Pd₂PtHfTe₈ (P3m1), neutral Pd-on-Te antisite defect (site 2 of 8), supercell of 36 atoms
functional: MS-B86bl
density of states N(E) averaged over approximately EF ± 0.4 eV: 0.373 states/eV per atom

Pd₂B (Pnnm), In incorporated on the Pd sublattice, 1 out of 16
functional: MACE-MPA-0 (machine-learned potential)
remark: doubtful: it relaxed to a cell whose proportions differ from the given one's by over 8%
ΔE_sub: 1.55 eV

Ag2GaGeTe4 (I-4), Fe substituting for Ga, 1 in 4
functional: HSE06 hybrid DFT
net spin magnetic moment per cell: 1.791 μB
largest local spin magnetic moment μ_spin: 3.333 μB

AgNO3 (P21212), (001) surface, 5.1 Å film
functional: HSE06 hybrid DFT
nearest-neighbor distance averaged over all atoms: 1.476 Å
vertical distance between the film's topmost and bottommost nuclei: 4.042 Å
shortest interatomic contact: 1.233 Å

AlRu₄Ta₂Ti, (110)-oriented film, approximately 9 Å thick, with Ga on the outermost Al sites
functional: r2SCAN meta-GGA
work function Φ: 4.56 eV

Sc5PdGa4 (P4/mmm)
functional: SOGGA
density of states N(E) averaged over approximately EF ± 0.4 eV: 0.570 states/eV per atom

Sn₃HfS₇Se (Cm), neutral Sn vacancy (next to 4 S and 2 Se), vs. pure elements, 24 atoms/cell
functional: PET-OMAD-S+D3(BJ) (machine-learned potential)
E_f: 3.58 eV

CaBaTe₄ (P4/nbm), (100) facet, 13.8 Å thick film
functional: HSE06 hybrid DFT
surface energy γ: 0.36 J m⁻²